Simulation summary

| Formula | Space group | Functional | Remark | Average electron effective mass [mₑ] |
|---|---|---|---|---|
| rhombohedral Ca2ZrPbO6 | R3, rhombohedral | WC | - | 0.73 |
| MgCdSeS | P1 | rev-vdW-DF2 | - | 0.16 |
| Be2CuAlS4 | I-42m | PBEsol+D3 | - | 0.38 |
| PbCaF4 | P4/mmm | GLLB-SC | - | 0.92 |
| orthorhombic BaMgSe2 | Pmmn, orthorhombic | r²SCAN+SOC | - | 0.49 |
| Cd5SSe4 | I-4 | PBEsol+D3(BJ) | - | 0.06 |
| triclinic MgInGaTe2S2 | P1, triclinic | r2SCAN | - | 0.22 |
| Mg2GeSiP4 | I-4 | PBEsol | - | 0.39 |
| rhombohedral BaAsH | R3m, rhombohedral | GLLB-SC | - | 0.45 |
| tetragonal Al6As5Sb | P-4m2, tetragonal | r2SCAN | doubtful | 0.30 |
| KNaAu2S2 | Amm2 | r2SCAN | - | 0.62 |
| cubic Sr3CdS4 | Pm-3m, cubic | r²SCAN+D4+SOC | - | 0.11 |
| triclinic Mo2O2BrCl7 | P1, triclinic | r²SCAN+D3(BJ) | - | 1.82 |
| orthorhombic In4AlP5 | Imm2, orthorhombic | BEEF-vdW | - | 0.08 |
| tetragonal AgBO2 | I-42d, tetragonal | r2SCAN | - | 0.48 |
| orthorhombic Sc5InN6 | Pmmm, orthorhombic | TASK | doubtful | 0.34 |
| rhombohedral Cd3Mg4S6Se | R3m, rhombohedral | r2SCAN | - | 0.23 |
| triclinic KCdSbI5Br | P1, triclinic | SG4 | - | 0.86 |
| MgCdZn2Te4 | Amm2 | r2SCAN | - | 0.15 |
| half-Heusler TaFeSb | - | MS1 | - | 0.33 |
| monoclinic Ba2Sn3O8 | C2/m, monoclinic | r2SCAN | - | 0.38 |
| monoclinic NaInZrSe3 | P2_1/m, monoclinic | optB88-vdW | - | 0.88 |
| hexagonal Ga4Se3S | P6_3mc, hexagonal | rev-vdW-DF2 | - | 0.14 |
| orthorhombic RbAuH2I4 | I222, orthorhombic | HISS | - | 0.36 |